Crystal & Space group & Theory & Formation enthalpy [eV/atom] \\
\hline
barium dititanate & Pnma & r²SCAN & -3.39 \\